With rev-vdW-DF2, we obtain for substitutional Ta at the W site 1.2 Å below the Si-terminated (112) surface of tetragonal WSi₂ a height of Ta relative to the top atomic plane of the clean surface of -1.10 Å, a Δr(Ta) relative to the lattice site of 0.12 Å, a shortest Ta–Si distance of 2.57 Å, a net charge on tantalum (Bader partitioning) of 0.79 e and a maximum host-atom displacement of 0.17 Å. Calculations on Ta-substituted Al₃Sc(111) (one Al replaced in the terminating Al/Sc plane) with rev-vdW-DF2 yield a height of Ta relative to the top atomic plane of the clean surface of -0.16 Å, a Δr(Ta) relative to the lattice site of 0.18 Å, a shortest Ta–Al distance of 2.85 Å, a shortest Ta–Sc distance of 2.89 Å, a net charge on tantalum (Bader partitioning) of -0.58 e and a maximum host-atom displacement of 0.07 Å.